{"formula": "Ta₃Pb₄NaO₁₂", "sg": "Im3̄m", "xc": "vdW-DF2", "effective mass of electrons [m0]": 0.28}
{"formula": "Cd₂Be₂Se₃Te", "sg": "C2", "xc": "r²SCAN", "effective mass of electrons [m0]": 0.19}